Calculated properties

PBEsol predicts that a (100) thin film of K<sub>2</sub>Au<sub>3</sub> (approximately 7 Å thick, with Ni on the outermost Au sites) has a spin polarization P close to the Fermi level of -80.49 % and a maximum spin magnetic moment on a single atom of 0.758 Bohr magnetons. PBEsol+D3(BJ) gives a nanosheet of InGaS<sub>2</sub> (#164) (1 ML) a calculated electronic band gap of 2.01 eV. PBEsol predicts that the (110) surface of GeSiO4 (I41md) (4.3 Å film) has a specific surface energy of 1.05 J/m^2. PET-MAD-S 1.6+D3(BJ) (machine-learned potential) gives HfZrBr<sub>3</sub>Cl<sub>5</sub> (#1) a G<sub>VRH</sub> of 7.02 GPa, a Hill-averaged Young's modulus of 17.54 GPa, a highest Gamma-point phonon wavenumber of the calculated cell of 385.5 cm⁻¹, an energy of mixing ΔE<sub>mix</sub> (reference states: HfZrCl<sub>8</sub> and HfZrBr<sub>8</sub>, both in space group P2) of -1.174 meV atom⁻¹ and an isotropic Poisson ratio (VRH) of 0.250. r2SCAN gives the (110) surface of Cd2V2O7 (C2/m) (16.6 Å film) an electron affinity χ of 4.56 eV. LDA predicts that neutral Sb<sub>As</sub> in Ge<sub>2</sub>SbAsTe<sub>5</sub> (#156) (calculated in a cell of 36 atoms) has a calculated ε(lowest unoccupied) − ε(highest occupied) of 0.000 eV. MACE-MPA-0 (machine-learned potential) gives In4AsP3 (P-43m) a highest Gamma-point phonon wavenumber of the calculated cell of 305.7 cm⁻¹ and an energy of mixing ΔE<sub>mix</sub> (reference states: InAs and InP, both in space group F-43m) of 0.392 meV atom⁻¹. PBEsol predicts that the (001) facet of FeSi-type RuSi (slab thickness = 9.5 Å) has a workfunction of 4.68 eV. GFN1-xTB (tight binding) gives a neutral W-on-Nb antisite (next to 6 S) in Nb2W2S7Se (P3m1) (36-atom cell) (remark: doubtful: the average over energy may be far from the value at the Fermi level itself, and can even change the other way) a density of states within about 0.4 eV of the Fermi energy of 0.483 states/eV per atom. PBE predicts that the (001) facet of rutile HfO<sub>2</sub> (#136) (slab thickness = 11.2 Å) has an IP of 5.47 eV. In experiments on the (110) surface of LaB6 (Pm-3m), the work function is 2.5 eV (single crystal, (110) face, 298 K, clean, photoelectron spectroscopy). PBE predicts that the (110) facet of LaB<sub>6</sub> (#221) (slab thickness = 5.8 Å) has a workfunction of 4.91 eV. r2SCAN gives the (001) facet of InTaS<sub>2</sub>Se<sub>2</sub> (#14) (slab thickness = 6.3 Å) (remark: doubtful: it includes the strain energy of another functional's geometry) a specific surface energy of 0.22 J/m^2. PBE+D3(BJ) gives HfZrS<sub>4</sub> (#10) a cell parameter a of 5.731 angstrom, a length of lattice vector b of 3.620 angstrom, a c lattice constant of 6.265 angstrom, a volumetric mass density of 5.084 g cm⁻³, an average nearest-neighbour interatomic distance of 2.543 angstrom and a cell angle beta (conventional cell) of 90.03 °. PBE gives Zn<sub>Co</sub> in CoWP (#62) (substitution level 1/8) a substitution energy E<sub>sub</sub> of 2.70 eV. PBE predicts that the (001) facet of MoFe<sub>2</sub>B<sub>4</sub> (#71) (slab thickness = 12.6 Å) has a net magnetization of 0.34 μB/atom. LDA gives Ge<sub>2</sub>PbC<sub>3</sub> (#156) a density of states within about 0.2 eV of the Fermi energy of 0.183 states/eV per atom. AM05 gives a neutral Mg vacancy in MgAg2 (C2/m) (36-atom cell, Ag-rich) (remark: doubtful: it includes the strain energy of another functional's geometry) a ΔE<sub>f</sub> of 1.25 eV. PBE predicts that the (100) facet of Sc<sub>2</sub>InN<sub>3</sub> (#12) (slab thickness = 9.6 Å) has a workfunction of 4.07 eV. PET-OMat-S (machine-learned potential) gives Sc4As3P (Pm-3m) a G<sub>VRH</sub> of 52.79 GPa, a Hill-averaged Young's modulus of 131.1 GPa, a highest Gamma-point phonon wavenumber of the calculated cell of 250.9 cm⁻¹, an energy of mixing ΔE<sub>mix</sub> (reference states: ScAs and ScP, both in space group Fm-3m) of 9.204 meV atom⁻¹, an isotropic Poisson ratio (VRH) of 0.242 and a longitudinal sound velocity v<sub>l</sub> (polycrystalline) of 5.889 km s⁻¹. r2SCAN+D3(BJ) predicts that Sn4Se5S3 (Cm) has a harmonic mean of the directional hole effective masses of 0.911 m₀. r2SCAN predicts that a nanosheet of Nb<sub>3</sub>S<sub>3</sub>TeSe<sub>2</sub> (remark: doubtful: the average over energy may be far from the value at the Fermi level itself, and can even change the other way) has a density of states within about 0.4 eV of the Fermi energy of 0.697 states/eV per atom. r2SCAN predicts that the (100) facet of TiMoSi<sub>2</sub> (#31) (slab thickness = 5.9 Å) has a density of states within about 0.2 eV of the Fermi energy of 0.713 states/eV per atom. SevenNet-l3i5 (machine-learned potential) predicts that K<sub>4</sub>Pb<sub>2</sub>P<sub>2</sub>BrCl (#71) (remark: doubtful: it relaxed to a cell whose proportions differ from the given one's by over 8%) has a mean atomic volume of 35.7 Å³/atom. PBEsol gives TaNbO<sub>4</sub> (#47) a formation energy of -2.63 eV/atom. PBE+D3 gives a nanosheet of Ga<sub>2</sub>TeSe (#156) (1 ML) (remark: doubtful: it includes the strain energy of another functional's geometry) a formation energy of -0.40 eV/atom. Experiment gives CdSnAs2 (I-42d) an electron affinity of 4.9 eV. HSE06 predicts that the (110) facet of chalcopyrite CdSnAs<sub>2</sub> (slab thickness = 8.6 Å) has an electron affinity χ of 4.10 eV. As measured, bulk AlN (wurtzite, P63mc) has a band gap of 6.2 eV (298 K). PBEsol gives the (11-20) facet of AlN (slab thickness = 11.0 Å) a calculated minimum direct energy gap of 2.918 eV. HSE06 gives the (010) facet of LiAg<sub>2</sub>Br<sub>3</sub> (#65) (slab thickness = 8.4 Å) an electron affinity χ of 3.49 eV. PBE gives the (010) surface of In2AlPAs2 (Cm) (8.3 Å film) a specific surface energy of 0.56 J/m^2. HSE06@PBE gives a neutral Hf-on-Sn antisite in HfSnO4 (Cmmm) (under +1.6% of biaxial strain in the (100) plane ({110} on the underlying tetragonal axes), 24-atom cell) a calculated max. energy gap near E<sub>F</sub> of 3.951 eV and a calculated ε(lowest unoccupied) − ε(highest occupied) of 3.951 eV. Measurements on TiO2 (rutile, P42/mnm) find a mean surface energy of 2.2 J/m² (surface enthalpy). PBEsol gives the (010) facet of TiO<sub>2</sub> (#62) (slab thickness = 3.7 Å) a specific surface energy of 0.38 J/m^2. WC predicts that neutral V<sub>O</sub> (site 2 of 4) in ZrTi<sub>3</sub>O<sub>8</sub> (#10) (calculated in a cell of 48 atoms) has a net magnetic moment of the simulation cell (spin only) of 2 Bohr magnetons and a maximum spin magnetic moment on a single atom of 0.290 Bohr magnetons.